Computed values

[ωB97X-D3(BJ)] gaseous ClF2, name: chlorine difluoride: q_Hirshfeld(Cl) = 0.30 e, charge on each fluorine atom by Hirshfeld partitioning = -0.15 e, Hirshfeld spin density on Cl = 0.52, Hirshfeld N_α − N_β for each F atom = 0.24
[ωB97X-D3(BJ)] gaseous ClF4⁺, singlet, cation of: chlorine tetrafluoride: q_Hirshfeld(Cl) = 0.84 e, Hirshfeld q_min(F) = -0.02 e, most positive stockholder (Hirshfeld) charge of any F atom = 0.10 e